First-principles data

Task: estimate the RPBE//rev-vdW-DF2 result for the loss of one H atom from adsorbed (CH3)3CNH2 to the Mo(110) surface, leaving CH3C(CH2)(CH3)NH2* and H*, at a bromine precoverage of 5.3 atoms per nm² (supercell area of 1.12 nm²) (remark: the layer rearranges into a higher form than its reference, and a lower one may exist; the reactant is unbound in this method, so this means little).
Answer: activation energy (Ea) relative to the adsorbed reactant state 1.27 eV

Q: What does RPBE//rev-vdW-DF2 give for TiF4* → TiF3* + F* on Si-terminated C54-TiSi2(111) with 10.3 Cl/nm² preadsorbed (supercell area of 1.36 nm²) (remark: the surface itself rearranges; the layer rearranges into a lower form than its reference; counts from the reactant's rearranged layer; the top may be too high, as its layer is in a higher form than the reactant's; may include a further rebuilding of the surface; a lower path, on which other bonds change too, may exist; only an estimate, as no saddle converged; the reactant is unbound in this method, so this means little)?
A: The activation energy (Ea) relative to the adsorbed reactant state is 3.61 eV.

Task: estimate the optB88-vdW//rev-vdW-DF2 result for the reaction Ru(CH3CH)Cp(CO)2* → RuCp(CO)2* + CH3CH* on Ru(10-11) (remark: the same calculation in rev-vdW-DF2 missed its lab check; an adsorbate's ring lies on the surface, and has nearly left its metal; a lower path, on which other bonds change too, may exist).
Answer: activation energy (Ea) relative to the adsorbed reactant state 0.24 eV

Task: estimate the optB88-vdW//rev-vdW-DF2 result for the CH3CH(CH3)CH3* → CH3CH(CH2)CH3* + H* step on a η2-CuAl(001) slab with Al/Cu termination, Miller indices referred to axes b < c < a (remark: the same calculation in rev-vdW-DF2 missed its lab check).
Answer: activation energy (Ea) relative to the adsorbed reactant state 1.47 eV and ETS relative to the gas-phase reactant 0.99 eV